6H-SiC by PBEsol -> static dielectric constant ε$_{0}$ 10.6 [lab value: static permittivity = 10.2 (α, 6H)]
orthorhombic MnCrO$_{4}$ (space group Cmmm) by HSE06 -> largest local spin magnetic moment μ$_{spin}$ 2.521 μB
monoclinic InScLa$_{2}$O$_{6}$ (space group P2$_{1}$/c) by PBE (remark: doubtful: it includes the strain energy of another functional's geometry) -> ΔE$_{f}$ -3.02 eV/atom
hexagonal Sn$_{2}$N$_{2}$S (space group P6$_{3}$/mmc) by PET-OMAD-S (machine-learned potential) (remark: without LO-TO splitting) -> highest phonon wavenumber at q = 0 (without LO–TO splitting) 568 cm^-1
6H-ZnS (space group P6$_{3}$mc), P63mc configuration 2 prior to optimization by PBEsol -> ΔE$_{f}$ -0.82 eV/atom [lab value: ZnS (sphalerite, F-43m): formation enthalpy = -205.98 kJ/mol (298.15 K)]
hexagonal SrKCO$_{3}$F (space group P-6m2), +1.5% [0001] uniaxial strain by PBEsol -> E(ε) − E(0) 0.873 meV/atom, tension-positive uniaxial stress 1.407 GPa
Pb2AlNbO6 (space group P4/mmm), +1% uniaxial strain along [110] by PBE -> average transverse strain -0.272 %
hexagonal Zn$_{5}$Ca (space group P6/mmm) by PBE -> ΔE$_{f}$ -0.22 eV/atom [lab value: formation enthalpy = -138.1 kJ/mol (ξ)]
tetragonal BiCa$_{4}$As (space group I4mm), at a pressure of 0.5 GPa by PBE -> lowest zone-center optical phonon frequency (negative if imaginary) 67.82 cm^-1
monoclinic SnNbSr$_{2}$O$_{6}$ (space group C2/m) by SevenNet-l3i5 (machine-learned potential) -> ΔE$_{f}$ -2.46 eV/atom
tetragonal ordered Sn$_{0.5}$Ge$_{0.5}$O (space group P4/nmm), (001) biaxial strain, ε = -1.5% by r2SCAN+rVV10 -> strain perpendicular to the (001) plane 0.845 %
hexagonal In$_{3}$PAs$_{2}$ (space group P6$_{3}$mc) by PET-OMat-S+D3(BJ) (machine-learned potential) -> polycrystalline shear modulus in the Voigt-Reuss-Hill approximation 26.18 GPa, polycrystalline Young's modulus (Hill) 67.87 GPa, c$_{11}$ 92.02 GPa, c$_{12}$ 41.68 GPa, c$_{13}$ 30.55 GPa, c$_{33}$ 110.5 GPa
Fe2CoNiB2 (space group Fmm2) by LDA -> electronic density of states near the Fermi level (within about 0.2 eV) 1.134 states/eV per atom, spin polarization ratio near the Fermi energy -39.36 %, largest local spin magnetic moment μ$_{spin}$ 1.038 μB
rhombohedral ZnGaInO$_{4}$ (space group R3m), -1.5% [1-100] uniaxial strain by PET-OMat-S (machine-learned potential) -> E(ε) − E(0) 1.312 meV/atom, tension-positive uniaxial stress -2.260 GPa
tetragonal ordered Hf$_{0.5}$Zr$_{0.5}$O$_{2}$ (space group I4$_{1}$/a) by RPBE -> computed bandgap energy 4.27 eV
orthorhombic HfSi$_{2}$O$_{6}$ (space group C222) by PBE -> computed lowest direct band-gap energy E$_{dir}$ 5.387 eV